First-principles data

| Formula | Space group | experimental value | Method | Remark | Result |
|---|---|---|---|---|---|
| monoclinic BaCuO6Se2 | P2_1/c, #14 | - | r²SCAN+U | - | magnetic moment at the Cu site 0.70 Bohr magnetons |
| MnSiON | Pca21 | - | r²SCAN | - | E_form -1.11 eV atom⁻¹ |
| rhombohedral scandium trihydroxide | R-3, #148 | Sc(OH)3 (Im-3): formation enthalpy -1363.6 kJ/mol (298 K) | r²SCAN | - | E_form -2.06 eV atom⁻¹ |
| orthorhombic CdCsLaS3 | Cmcm, #63 | - | r²SCAN+rVV10 | - | electron effective mass along the a axis 0.30 m_0; m_e*[001] 0.35 m_0; electron effective mass along the b axis 0.56 m_0 |
| Rb2Ga2O(PO4)2 | P-1 | - | r²SCAN | - | mean Bader charge on rubidium atoms 0.90 e; mean Bader charge on gallium atoms 2.02 e; mean Bader charge on phosphorus atoms 3.87 e; mean Bader charge on oxygen atoms -1.51 e |
| monoclinic F7PdY | P2_1/c, #14 | - | r²SCAN | - | electron m* at 8° relative to the c axis 2.8 m_0; effective mass of electrons at an angle of 8° to the normal of the (100) plane 11 m_0; electron effective mass along the b axis 13 m_0 |
| SrEuZnTe3 | Cmcm | - | r²SCAN+rVV10 | - | E_form -1.45 eV atom⁻¹ |
| rhombohedral Ba2IrRh | R3m, #160 | - | r²SCAN+rVV10 | - | average interband contribution to Im(ε) in the 800–2500 nm range 16 |
| orthorhombic CoIr5 | Cmmm, #65 | - | r²SCAN | - | C11 548 GPa; C12 226 GPa; C13 235 GPa; C22 548 GPa; C23 234 GPa; C33 542 GPa |
| monoclinic O6Si2Ti | C2/c, #15 | - | r²SCAN | - | CBM effective mass 12.00 m_0 |
| rhombohedral Co8Hf2ScTa | R3m, #160 | - | r²SCAN | - | modulus of the tantalum nuclear quadrupole coupling e²Qq/h 411 MHz; frequency of the uppermost Ta NQR line 88.1 MHz |
| ScPSe2S2 | P-1 | - | r²SCAN+SOC | - | r2SCAN gap with SOC 1.62 eV |
| Ta5Mo4Ni | P4/mmm | - | r²SCAN | metallic, and in good metals electrons carry most of the heat | K/μ 3.04; longitudinal wave speed c_L 4.93 km s⁻¹; transverse acoustic velocity 2.36 km s⁻¹; mean sound speed 2.65 km s⁻¹; characteristic Debye temperature Θ 312 K; minimum lattice thermal conductivity 0.84 W m-1 K-1 |
| monoclinic Br6K2Pa | P2_1/c, #14 | - | r²SCAN+rVV10 shifted to the HSE06 gap | - | photon energy hν at the 1 per micron onset of direct absorption 4.57 eV; calculated onset energy in excess of the band gap E_g 1.22 eV; photon energy hν at the 10 per micron onset of direct absorption 5.96 eV; direct absorption coefficient at 589 nm 0.00 per μm; theoretical maximum power conversion efficiency of a 0.5 μm thick solar cell from direct absorption 0.1 % |
| rock-salt LaAs | Fm-3m | - | r²SCAN+rVV10 | - | plasma frequency ω_p 0.31 eV; root-mean-square Fermi velocity 2.77 ×10⁵ m/s |
| trigonal AlIrO6Y | P-31c, #163 | - | HSE06 | - | calculated band gap 1.77 eV |